DFT results

Zn8CdMg7Si16As32 (space group I-4) was studied in r2SCANh, where its magnetic moment per atom equals 0.00 μB/atom.
CuKTe (space group P63/mmc) was studied in HSE06, where its theoretical bandgap equals 1.75 eV.
Y5Ge3N (space group P63/mcm) was studied in r2SCAN+rVV10, where its bulk elastic modulus equals 91 GPa.
The (100) surface of Ti3MoRe2 (space group Cmmm) was studied in r2SCAN, where its workfunction equals 4.64 eV.
Within r2SCAN+rVV10, quasi-harmonic to first order, Hf2AsTe2 (space group R-3m) is found to have a r²SCAN orientation-averaged coefficient of linear thermal expansion at room temperature of 10.2 ppm/°C, a mean linear CTE (300–1000 K, r2SCAN) of 10.5 ppm/°C, a mode-averaged Grüneisen parameter at room temperature calculated with the r²SCAN functional of 0.72, a r2SCAN thermal pressure coefficient at room temperature of 1.12 MPa/K, a linear thermal expansion coefficient along the a axis at room temperature (r2SCAN) of 10.2 ppm/°C and a linear thermal expansion coefficient along the b axis at room temperature (r2SCAN) of 10.2 ppm/°C.
Al2Fe3Ge (space group P63/mmc) was studied in r2SCAN, where its magnetic moment per atom equals 0.00 μB/atom.
Within r2SCAN, Ta5W2 (space group R-3m) is found to have an elongation of the equilibrium morphology of 1, a Wulff shape flatness of 1, a surface energy weighted by Wulff facet area fractions of 2.935 J/m^2, a formation energy of a 5 nm nanoparticle of 0.335 eV atom⁻¹ and a sphericity of the equilibrium crystal shape of 0.95.
Fe4YGe2 (space group Pnnm) (no spin) was studied in r2SCAN, where its cell volume per atom equals 13.7 A^3/atom.
Co4Mn3Si (space group I4/mmm) was studied in r2SCAN, where its formation energy of the most stable exchange antisite pair equals 0.00 eV.
A neutral vacancy on the Ir sublattice (VIr) in Ir2Ru (space group Immm) was studied in r2SCAN, where its vacancy-induced Δμ_tot equals 0.00 μ_B.
Pt3CoO6 (space group Cmmm) was studied in r2SCAN+U, where its rigidity modulus equals 81 GPa and its elastic modulus equals 217 GPa.
Sc2SrO4 (space group Cmcm) was studied in r2SCANh, where its cell volume per atom equals 12.5 A^3/atom.
The (10-10) surface plane of Ga4Ni2Lu3 (space group P-6) (no spin) was studied in r2SCAN, where its surface energy σ equals 1.55 J/m^2.
Within r2SCAN+rVV10, Ca2PbSnTe4 (space group P4/mmm) is found to have a formation energy from the elements of -1.15 eV atom⁻¹.
Zn2IrTi (space group I4/mmm) was studied in r2SCAN, where its calculated density equals 11.01 g cm⁻³, its cohesion energy equals 4.11 eV atom⁻¹ and its DOS at the Fermi level equals 0.364 per eV per atom.
Within r2SCAN, Pd5MnSi (space group P4/mmm) is found to have a formation energy from the elements of -0.54 eV atom⁻¹.
Sc5Ge4 (space group Pnma) was studied in r2SCAN+rVV10, where its theoretical bandgap equals 0.00 eV.
SnAu2Na3 (space group Fmm2) was studied in r2SCAN, with faces that a learned potential relaxed and DFT didn't, where its 5 nm particle formation energy from slabs optimized with a machine learning potential rather than DFT equals -0.245 eV atom⁻¹.
A dilute V dopant in CsCl-type RhY was studied in r2SCAN, where its solution energy of V on the Y site equals 0.74 eV, its solution energy of V on the Y site at saturation equals 1.05 eV, its ΔV per V-for-Y substitution equals -11.9 Å³ and its binding energy between a vacancy and substitutional vanadium on the yttrium site equals 0.07 eV.
Within r2SCAN, the (0001) surface of CoO2H (space group R-3m) (no spin) is found to have an IP of 4.19 eV.
Within r2SCAN, GaCuPd3 (space group Cmmm) is found to have a rigidity modulus of 47 GPa and an elastic modulus of 130 GPa.
Within r2SCAN, TaZr2B6 (space group P6/mmm) is found to have an elongation of the equilibrium morphology of 1.07, a Wulff shape flatness of 1, a Wulff area ratio A_{hkl}/A_total for the dominant form of 78 %, a surface energy weighted by Wulff facet area fractions of 2.538 J/m^2, a formation energy of a 5 nm nanoparticle of -0.742 eV atom⁻¹ and a sphericity of the equilibrium crystal shape of 0.93.
In experiments on InLiSe2 (Pna21), the band gap is 2.86 eV. orthorhombic InLiSe2 (atoms: as cut) was studied in DD-RSH-CAM, where its theoretical DD-RSH-CAM band gap equals 3.30 eV.
Within r2SCAN, Sn4Ni3Th3 (space group I-43d) is found to have a rigidity modulus of 35 GPa and an elastic modulus of 93 GPa.
Within r2SCAN+rVV10, Nb4SnBa6O18 (space group R-3m) is found to have a formation energy from the elements of -3.16 eV atom⁻¹.
Within r2SCAN, RuV2 (space group I4/mmm) (remark: 49% if the elements aren't told apart) is found to have a Wulff area ratio A_{hkl}/A_total for the dominant form of 34 %.
Within r2SCAN+rVV10, AuPdCs2Br6 (space group I4/mmm) is found to have a formation energy from the elements of -1.06 eV atom⁻¹.
Within HSE06 with spin-orbit coupling where it matters, at 300 K, La2SrO4 (space group Fd-3m) is found to have an electron density-of-states effective mass (HSE06) of 0.48 mₑ.
The (11-26) surface plane of Zr3O (space group R32) was studied in RPBE, where its RPBE adsorption energy of H equals -1.153 eV.
The (10-10) surface plane of Hf2YN3 (space group P63mc) was studied in r2SCAN, where its workfunction equals 2.85 eV.
Within r2SCAN+rVV10, Al2O3 (space group Cc) is found to have a magnetic moment per atom of 0.00 μB/atom.
The (311) surface plane of C15 Ir2Y was studied in PBEsol, where its workfunction equals 4.07 eV.